Crystal; Case; Method; Remark; Result
EtSH adsorbed on amorphous Al2O3 with 7.2 F per nm²; molecular adsorption, coverage 0.90 nm⁻²; r²SCAN+rVV10; "one small patch, and a learned potential made the glass; the surface is metastable, as it has a lower form; a bond of the surface opens"; "distortion energy of the surface on adsorption 0.52 eV; adsorbate distortion energy 0.04 eV; interaction energy between the distorted adsorbate and distorted surface -1.84 eV; non-local van der Waals contribution to the adsorption energy -0.23 eV"
tricarbonyl(2,3-dimethylbutadiene)ruthenium adsorbed on hydroxylated anatase TiO2(001), with 4.7 terminal OH per nm²; molecular adsorption, coverage 0.78 nm⁻²; r²SCAN+rVV10; the real surface's reconstruction is left out; "distortion energy of the surface on adsorption 0.03 eV; adsorbate distortion energy 0.02 eV; interaction energy between the distorted adsorbate and distorted surface -0.83 eV; non-local van der Waals contribution to the adsorption energy -0.49 eV"
SiPh(OMe)3 adsorbed on amorphous SiO2 with 4.1 OH per nm²; molecular adsorption, coverage 0.69 nm⁻²; r²SCAN+rVV10; "one small patch, and a learned potential made the glass; the surface is metastable, as it has a lower form"; "distortion energy of the surface on adsorption 0.20 eV; adsorbate distortion energy 0.13 eV; interaction energy between the distorted adsorbate and distorted surface -1.78 eV; non-local van der Waals contribution to the adsorption energy -0.67 eV"
SiHMe3 adsorbed on bare monoclinic ZrO2(-111); molecular adsorption, coverage 0.75 nm⁻²; r²SCAN+rVV10; at best metastable, as a reacted form is lower in r2SCAN+rVV10; "distortion energy of the surface on adsorption 0.12 eV; adsorbate distortion energy 0.08 eV; interaction energy between the distorted adsorbate and distorted surface -1.07 eV; non-local van der Waals contribution to the adsorption energy -0.40 eV"
AlMe3 adsorbed on bare amorphous HfO2; coverage 0.84 per nm², intact; r²SCAN+rVV10; one small patch, and a learned potential made the glass; "distortion energy of the surface on adsorption 1.30 eV; adsorbate distortion energy 1.68 eV; interaction energy between the distorted adsorbate and distorted surface -5.51 eV; non-local van der Waals contribution to the adsorption energy -0.55 eV"
PhSH adsorbed on Si(100)-(2×1), with one H on each dimer atom; molecular adsorption, coverage 0.85 nm⁻²; r²SCAN+rVV10; -; "distortion energy of the surface on adsorption 0.01 eV; adsorbate distortion energy 0.00 eV; interaction energy between the distorted adsorbate and distorted surface -0.40 eV; non-local van der Waals contribution to the adsorption energy -0.29 eV"
SiH₂I₂ on a-Si₃N₄ with 4.3 NH₂ and 4.3 NH per nm²; molecular adsorption, coverage 0.86 nm⁻²; r²SCAN+rVV10; "partly dissociated, with a bond stretched by over 18%; one small patch, and a learned potential made the glass; the surface is metastable, as it has a lower form"; "distortion energy of the surface on adsorption 0.69 eV; adsorbate distortion energy 1.63 eV; interaction energy between the distorted adsorbate and distorted surface -3.36 eV; non-local van der Waals contribution to the adsorption energy -0.41 eV; zero-point vibrational energy difference upon adsorption 0.05 eV; harmonic wavenumber of the highest-frequency adsorbate mode 2292 cm⁻¹"
HfF₄ adsorbate on a bare m-WO₃(001) slab; molecular adsorption, coverage 0.92 nm⁻²; r²SCAN+rVV10; partly dissociated, with a bond stretched by over 18%; "distortion energy of the surface on adsorption 1.82 eV; adsorbate distortion energy 2.99 eV; interaction energy between the distorted adsorbate and distorted surface -6.87 eV; non-local van der Waals contribution to the adsorption energy -0.59 eV; zero-point vibrational energy difference upon adsorption 0.05 eV; harmonic wavenumber of the highest-frequency adsorbate mode 670 cm⁻¹"
SF₆/InP(110) adsorption system with a bare substrate; molecular adsorption, coverage 0.68 nm⁻²; r²SCAN+rVV10; at best metastable, as a reacted form is lower in r2SCAN+rVV10; "distortion energy of the surface on adsorption 0.00 eV; adsorbate distortion energy 0.01 eV; interaction energy between the distorted adsorbate and distorted surface -0.32 eV; non-local van der Waals contribution to the adsorption energy -0.21 eV"
clean Si₀.₅Ge₀.₅(100)-p(2×2) with buckled dimers and adsorbed N₂O; molecular adsorption, coverage 0.82 nm⁻²; r²SCAN+rVV10; "one random arrangement of the alloy; at best metastable, as a reacted form is lower in r2SCAN+rVV10"; "distortion energy of the surface on adsorption 0.13 eV; adsorbate distortion energy 0.01 eV; interaction energy between the distorted adsorbate and distorted surface -0.46 eV; non-local van der Waals contribution to the adsorption energy -0.13 eV; zero-point vibrational energy difference upon adsorption 0.02 eV; harmonic wavenumber of the highest-frequency adsorbate mode 2373 cm⁻¹"
HfCp2Me2 adsorbed on bare Cu(111); molecular adsorption, coverage 1.14 nm⁻²; r²SCAN+rVV10; -; "distortion energy of the surface on adsorption 0.03 eV; adsorbate distortion energy 0.11 eV; interaction energy between the distorted adsorbate and distorted surface -1.01 eV; non-local van der Waals contribution to the adsorption energy -0.63 eV"
Ti(OtBu)4 adsorbed on bare C54-TiSi2(001); molecular adsorption, coverage 0.64 nm⁻²; r²SCAN+rVV10; "partly dissociated, with a bond stretched by over 18%; the thin slab distorts; the surface is metastable, as it has a lower form"; "distortion energy of the surface on adsorption 0.77 eV; adsorbate distortion energy 4.63 eV; interaction energy between the distorted adsorbate and distorted surface -8.47 eV; non-local van der Waals contribution to the adsorption energy -1.48 eV"
CO adsorbed on OH/H₂O-terminated GaN(0001), 3 OH and 1 H₂O per 4 top Ga atoms; molecular adsorption, coverage 0.95 nm⁻²; r²SCAN+rVV10; "the slab has an unscreened polarization field; the surface is metastable, as it has a lower form; at best metastable, as a reacted form is lower in r2SCAN+rVV10"; "distortion energy of the surface on adsorption 0.02 eV; adsorbate distortion energy 0.00 eV; interaction energy between the distorted adsorbate and distorted surface -0.22 eV; non-local van der Waals contribution to the adsorption energy -0.10 eV; zero-point vibrational energy difference upon adsorption 0.03 eV; harmonic wavenumber of the highest-frequency adsorbate mode 2195 cm⁻¹"
RuO₄ adsorbed on fluorinated β-Ga₂O₃(010) with 2.9 terminal and 8.7 bridging F per nm²; molecular adsorption, coverage 0.73 nm⁻²; r²SCAN+rVV10; the surface is metastable, as it has a lower form; "distortion energy of the surface on adsorption 0.29 eV; adsorbate distortion energy 0.15 eV; interaction energy between the distorted adsorbate and distorted surface -1.63 eV; non-local van der Waals contribution to the adsorption energy -0.35 eV; zero-point vibrational energy difference upon adsorption 0.04 eV; harmonic wavenumber of the highest-frequency adsorbate mode 997 cm⁻¹"
ZrCp(NMe2)3 adsorbed on bare Ge(100), with buckled dimers (p(2×2)); molecular adsorption, coverage 0.78 nm⁻²; r²SCAN+rVV10; -; "distortion energy of the surface on adsorption 0.75 eV; adsorbate distortion energy 1.22 eV; interaction energy between the distorted adsorbate and distorted surface -4.03 eV; non-local van der Waals contribution to the adsorption energy -0.94 eV"
Si(OEt)4 adsorbed on bare TiN(100); molecular adsorption, coverage 0.86 nm⁻²; r²SCAN+rVV10; -; "distortion energy of the surface on adsorption 0.62 eV; adsorbate distortion energy 3.74 eV; interaction energy between the distorted adsorbate and distorted surface -6.42 eV; non-local van der Waals contribution to the adsorption energy -0.99 eV"